Crystal, Symmetry, Case, Theory, Remark, Result
BaUTe₄(100) surface, C2/m, 12.3 Å thick film, PBEsol, -, density of states N(E) averaged over approximately EF ± 0.2 eV 1.237 states/eV per atom; spin polarization near the Fermi level 89.51 %
ordered SiS₀.₅Se₁.₅, Cm, "Cl at the Se position (site 3 of 3), 1 out of 18", SOGGA11, -, total spin magnetic moment of the cell 1.001 Bohr magnetons; maximum local spin moment 0.133 Bohr magnetons
Rh3Zn2Sb, P-3m1, -, PET-OMAD-S (machine-learned potential), -, formation enthalpy -0.45 eV/atom
Ru₂RhCoAl₄(112̄0) surface, R3m, 8.3 Å thick film, r2SCAN-L, doubtful: it includes the strain energy of another functional's geometry, surface formation energy 2.26 J m⁻²
PtSe₂, -, 2D sheet, PBEsol, -, density of states N(E) averaged over approximately EF ± 0.4 eV 0.013 states/eV per atom
HfGaAl(100) surface, P4/nmm, 7.7 Å thick film, HSE06, doubtful: it includes the strain energy of another functional's geometry, surface formation energy 1.72 J m⁻²
Sb4AsTe7, P-3m1, "Ge substituting for As, 1 in 4", PBEsol+D3(BJ), doubtful, density of states N(E) averaged over approximately EF ± 0.4 eV 0.346 states/eV per atom
LaCoPdSb2, P4/nmm, "(110) surface, 4.5 Å film", r2SCAN, -, average nearest-neighbor distance 2.629 Å; height difference between the highest and lowest nuclei in the film 3.382 Å; minimum interatomic distance 2.478 Å
Cs₄CrTe₄(110) surface, I4̄2m, 15.9 Å thick film, r2SCAN, -, surface formation energy 0.21 J m⁻²
SrMg₅Se₂S₄, C2, -, LDA, -, harmonic average of the effective mass of holes over crystal directions 0.471 m0
MgSc₂MnO₆(112̄0) surface, R3̄, 10.5 Å thick film, HSE06, -, surface formation energy 1.34 J m⁻²
HfTaB₄(112̄0) surface, P6/mmm, 7.8 Å thick film, r2SCAN, -, surface formation energy 2.87 J m⁻²
CaAgBi, Pnma, -, r2SCAN, -, mean atomic volume 26.6 Å3/atom
PtZn₃, Pmmn, -, MACE-MPA-0 (machine-learned potential), -, bulk modulus K 124 GPa
BeAgVO₄, I4̄, "neutral Ag vacancy, supercell of 35 atoms", PBEsol, -, calculated widest DOS gap near the Fermi level EF 2.235 eV; calculated occupied-unoccupied gap 0.000 eV
PtTe5, P2/m, "(100) surface, 5.1 Å film", r2SCAN, -, average nearest-neighbor distance 2.786 Å; height difference between the highest and lowest nuclei in the film 2.822 Å; minimum interatomic distance 2.713 Å